First-principles data

At the TASK on r2SCAN+rVV10 geometries level, the TiC(110)/w-AlN(0001)/TiC(110) heterostructure under short-circuit boundary conditions (B1-phase TiC strained in plane to the film's lattice parameters, 8 cation layers in the film, monodomain) (remark: the same calculation in HSE06 missed its lab check; an electrode reconstructed; an interface reacted) shows an E_C − E_F at the interface that the polarisation points away from of 3.39 eV, an electron SBH at the interface on the head side of the polarization vector of 2.93 eV, a Schottky barrier for holes Φ_Bp (P away from the contact) of 2.60 eV and a hole barrier height for polarization directed toward the interface of 3.07 eV.
At the TASK on r2SCAN geometries level, hafnium-doped cubic SrTiO3 (space group Pm-3m), 3.7% Ti-site substitution, 6.2×10²⁰ cm⁻³ (without spin-orbit coupling, periodic arrangement of neutral dopant atoms, undoped bulk r2SCAN cell dimensions) (remark: not checked against measurements) shows a computed bandgap of the undoped material of 2.708 eV.